Calculated properties

WC gives MnSnSe$_3$ [R3, rhombohedral] (+2% [0001] uniaxial strain, lateral dimensions fixed) a density of states within about 0.2 eV of the Fermi energy of 0.415 states/eV per atom, an electron spin polarization in an energy window around E$_F$ of 13.75 % and a highest spin moment of any atom of 4.127 Bohr magnetons.

r²SCAN gives chromium monosilicide [P2$_1$3, cubic] ((001)-plane biaxial strain: +2%) a density of states within about 0.2 eV of the Fermi energy of 1.019 states/eV per atom, a total energy per atom referenced to zero strain of 13.09 meV/atom and an avg. in-plane stress (+ = tension) of 8.466 GPa.

r²SCAN predicts that bcc molybdenum (1.5 GPa) has a density of states within about 0.2 eV of the Fermi energy of 0.562 states/eV per atom, a mean magnitude of the group velocity on the Fermi surface of 8.434 10⁵ m/s and a m.p. of 2823 K. Measurements on Mo (Im-3m) at ambient pressure find a melting point of 2620 °C (approximate).

LDA gives ZrMoN$_2$ [P-3m1, trigonal] a density of states within about 0.2 eV of the Fermi energy of 0.316 states/eV per atom and a mean magnitude of the group velocity on the Fermi surface of 3.708 10⁵ m/s.

GGA-PBE gives Ru$_3$SiGe$_4$ [P3m1, trigonal] a density of states within about 0.2 eV of the Fermi energy of 0.729 states/eV per atom.

r²SCAN predicts that Ge2Mo3C3Sn2 [P3m1] has a density of states within about 0.2 eV of the Fermi energy of 0.490 states/eV per atom.

rSCAN predicts that ordered Sn$_{0.25}$Si$_{0.25}$Ge$_{0.5}$ [P3m1, trigonal] ((0001)-plane biaxial strain: +2%, cell clamped out of plane) has a density of states within about 0.2 eV of the Fermi energy of 0.048 states/eV per atom.

GGA-PBE predicts that CaHfNi4Si4 [C2/m] (-2% uniaxial strain along [100]) has a density of states within about 0.2 eV of the Fermi energy of 0.562 states/eV per atom.

r²SCAN predicts that Au$_2$Cu$_2$InSn [I4mm, tetragonal] ([110], [001] shear strain component = +1.12%) has a density of states within about 0.2 eV of the Fermi energy of 0.289 states/eV per atom, a total energy per atom referenced to zero strain of 0.243 meV/atom and a τ of 0.415 GPa.

GGA-PBE gives RhBi [P63/mmc] (on the lattice of PtBi) a density of states within about 0.2 eV of the Fermi energy of 0.897 states/eV per atom, a mean magnitude of the group velocity on the Fermi surface of 5.217 10⁵ m/s, a direction-averaged Drude plasma frequency of 5.618 eV, an intraband plasma energy for polarisation parallel to the basal plane of 5.817 eV, a Drude ħω_p (c-axis component) of 5.197 eV and a direction-averaged resistivity scaling figure of merit (ρ$_{0λ}$) of 9.172 10⁻¹⁶ Ω m².

GGA-PBE gives Sr$_2$MnFeO$_6$ [Fm-3m, cubic] (2.5 GPa) (remark: doubtful) a density of states within about 0.2 eV of the Fermi energy of 0.246 states/eV per atom and an electron spin polarization in an energy window around E$_F$ of 55.49 %.

GGA-PBE predicts that RuPtS$_4$ [Cmmm, orthorhombic] has a density of states within about 0.2 eV of the Fermi energy of 0.888 states/eV per atom.

GGA-PBE predicts that Ni$_2$InBi [Pmn2$_1$, orthorhombic] ([010] axis strained uniaxially by +2.4%) has a density of states within about 0.2 eV of the Fermi energy of 0.691 states/eV per atom, a total energy per atom referenced to zero strain of 1.449 meV/atom and a uniaxial stress σ (positive in tension) of 0.916 GPa.

GGA-PBEsol predicts that TaW$_2$Mo$_2$ [Cm, monoclinic] ([010], [100] shear strain component = +1.12%) has a density of states within about 0.2 eV of the Fermi energy of 0.422 states/eV per atom, a total energy per atom referenced to zero strain of 0.747 meV/atom and a τ of 1.319 GPa.

WC gives a sheet of tungsten ditelluride (in-plane strain: +1.6%, biaxial) a density of states within about 0.2 eV of the Fermi energy of 0.152 states/eV per atom.

r²SCAN gives Ni$_3$Au [Pm-3m, cubic] a density of states within about 0.2 eV of the Fermi energy of 1.378 states/eV per atom, an electron spin polarization in an energy window around E$_F$ of -79.25 % and a highest spin moment of any atom of 0.690 Bohr magnetons.

GGA-PBE gives ordered Ta$_{0.25}$Nb$_{0.75}$N [Pmm2, orthorhombic] ((001)-plane biaxial strain: -3%) a density of states within about 0.2 eV of the Fermi energy of 0.195 states/eV per atom and an avg. in-plane stress (+ = tension) of -21.95 GPa.

r²SCAN predicts that NaSrHg$_2$ [Fm-3m, cubic] has a density of states within about 0.2 eV of the Fermi energy of 0.825 states/eV per atom and a mean magnitude of the group velocity on the Fermi surface of 5.833 10⁵ m/s.

GGA-PBEsol predicts that La2WTe6 [R-3] (at 1.5 GPa) has a density of states within about 0.2 eV of the Fermi energy of 0.700 states/eV per atom.

r2SCAN+rVV10 predicts that PbCdSe$_2$ [Cm, monoclinic] has a density of states within about 0.2 eV of the Fermi energy of 0.052 states/eV per atom.

LDA predicts that Pt6SiGe2 [P-6] has a density of states within about 0.2 eV of the Fermi energy of 0.217 states/eV per atom.

r²SCAN predicts that In$_2$GaAlSe$_6$ [R3, rhombohedral] (+3% [0001] uniaxial strain, lateral dimensions fixed) (remark: doubtful) has a density of states within about 0.2 eV of the Fermi energy of 0.010 states/eV per atom.

GGA-PBEsol predicts that ZrPd [Pm-3m] (on the lattice of TiPd) has a density of states within about 0.2 eV of the Fermi energy of 1.026 states/eV per atom and a mean magnitude of the group velocity on the Fermi surface of 5.727 10⁵ m/s.

GGA-PBEsol gives CsCl-type LaCd [Pm-3m] a density of states within about 0.2 eV of the Fermi energy of 1.288 states/eV per atom, a mean magnitude of the group velocity on the Fermi surface of 3.345 10⁵ m/s, an isotropic shear modulus μ (Hill approximation) of 18.69 GPa, an E$_{VRH}$ of 49.93 GPa, an elastic modulus C$_{11}$ of 59.36 GPa and an elastic modulus C$_{12}$ of 46.30 GPa.

rSCAN gives ReFePtNi [Pmmm, orthorhombic] (remark: not the ground state) a density of states within about 0.2 eV of the Fermi energy of 1.004 states/eV per atom, a mean magnitude of the group velocity on the Fermi surface of 2.879 10⁵ m/s, an electron spin polarization in an energy window around E$_F$ of 19.07 % and a highest spin moment of any atom of 2.780 Bohr magnetons.

LDA predicts that D019 V3Sn [P63/mmc] has a density of states within about 0.2 eV of the Fermi energy of 1.414 states/eV per atom.

vdW-DF-cx predicts that Ba$_2$CdTeS$_6$ [I4/m, tetragonal] (3 GPa) has a density of states within about 0.2 eV of the Fermi energy of 0.197 states/eV per atom.

LDA gives AgCu$_5$Sn$_2$ [Pm, monoclinic] ((010)-plane biaxial strain: +2%) a density of states within about 0.2 eV of the Fermi energy of 0.281 states/eV per atom.

LDA predicts that WTiN [Pmn2$_1$, orthorhombic] (lattice fixed to that of ZrTiN) has a density of states within about 0.2 eV of the Fermi energy of 0.664 states/eV per atom.

LDA gives TiCr$_3$S$_6$ [R3, rhombohedral] a density of states within about 0.2 eV of the Fermi energy of 0.378 states/eV per atom, an electron spin polarization in an energy window around E$_F$ of -89.52 % and a highest spin moment of any atom of 2.572 Bohr magnetons.

LDA gives HfTlAlBi$_2$ [P-4m2, tetragonal] ((100)-plane biaxial strain: -0.8%) a density of states within about 0.2 eV of the Fermi energy of 0.692 states/eV per atom.

WC gives ordered In$_{0.5}$Ga$_{0.5}$ [R-3m, rhombohedral] (remark: doubtful) a density of states within about 0.2 eV of the Fermi energy of 0.363 states/eV per atom and a mean magnitude of the group velocity on the Fermi surface of 13.95 10⁵ m/s.